Computed values

With DFT-r2SCAN, we obtain for KSbSe2 (C2/c) a mass density of 3.95 g/cm^3, an energy above the lowest-energy combination of other phases of -22 meV/atom and a cohesion energy of 2.94 eV per atom.
With DFT-PBE, we obtain for half-Heusler LaPdBi a mass density of 8.96 g/cm^3, an energy above the lowest-energy combination of other phases of -93 meV/atom and a cohesion energy of 4.48 eV per atom.
With DFT-r2SCAN, we obtain for CoFeO2(OH)2 (Pm) a mass density of 4.90 g/cm^3, an energy above the lowest-energy combination of other phases of 37 meV/atom and a cohesion energy of 4.49 eV per atom.
Calculations on Ba3Nb6Si4O26 (P-62m) with DFT-r2SCAN yield a mass density of 4.55 g/cm^3, an energy above the lowest-energy combination of other phases of -14 meV/atom and a cohesion energy of 6.62 eV per atom.
With DFT-PBEsol, we obtain for Zr5Sn3C (P6_3/mcm) a mass density of 7.74 g/cm^3 and a DOS at EF of 0.71 per eV per atom.
Calculations on Rb2AgVTe4 (Fddd) with DFT-PBE yield a mass density of 4.54 g/cm^3, an energy above the lowest-energy combination of other phases of -26 meV/atom and a cohesion energy of 2.98 eV per atom.
With DFT-PBE, we obtain for PrNiGe (Pnma) a mass density of 7.66 g/cm^3, an energy above the lowest-energy combination of other phases of 39 meV/atom and a DOS at EF of 0.95 per eV per atom.
Calculations on RaAc2AgO5 (P4/mbm) with DFT-r2SCAN yield a mass density of 9.07 g/cm^3, an energy above the lowest-energy combination of other phases of 51 meV/atom and a cohesion energy of 5.48 eV per atom.
Calculations on ordered Ba0.5Sr0.5Ag (P4/nmm) with r²SCAN+rVV10 yield a mass density of 5.21 g/cm^3 and a DOS at EF of 0.481 per eV per atom.
Calculations on Pd2In (Pnma) with DFT-PBE yield a mass density of 10.65 g/cm^3, an energy above the lowest-energy combination of other phases of -8 meV/atom, a cohesion energy of 3.75 eV per atom and a DOS at EF of 0.43 per eV per atom.
With DFT-r2SCAN, we obtain for Fe2VAl (Cmmm) a mass density of 6.92 g/cm^3, an energy above the lowest-energy combination of other phases of 65 meV/atom, a cohesion energy of 4.60 eV per atom and a DOS at EF of 0.09 per eV per atom.
Calculations on La3Pt4Si4 (Immm) with DFT-r2SCAN yield a mass density of 9.68 g/cm^3, an energy above the lowest-energy combination of other phases of 21 meV/atom, a cohesion energy of 6.04 eV per atom and a DOS at EF of 0.59 per eV per atom.
Calculations on SrLu2O4 (Cmcm) with DFT-r2SCAN yield a mass density of 8.45 g/cm^3, an energy above the lowest-energy combination of other phases of 33 meV/atom and a cohesion energy of 6.72 eV per atom.
Calculations on K3CaHP2O8 (C2/m) with DFT-r2SCAN yield a mass density of 2.77 g/cm^3, an energy above the lowest-energy combination of other phases of -36 meV/atom and a cohesion energy of 4.98 eV per atom.
With DFT-r2SCAN, we obtain for LiNiO2 (C2) a mass density of 4.96 g/cm^3, an energy above the lowest-energy combination of other phases of 10 meV/atom and a cohesion energy of 4.52 eV per atom. Experiment gives LiNiO2 (R-3m) a density of 4.8 g/cm³.
Calculations on Rb2MgBe2S4 (C222) with DFT-PBE yield a mass density of 2.75 g/cm^3, an energy above the lowest-energy combination of other phases of 15 meV/atom and a cohesion energy of 3.72 eV per atom.